DFT results

crystal & space group & theory & total magnetic moment per atom [μB per atom] \\
\hline
K2BaUTe4 & P2/m & r²SCAN+rVV10 & 0.00 \\
Zr3Ti2Rh3 & Immm & DFT-r2SCAN & 0.14 \\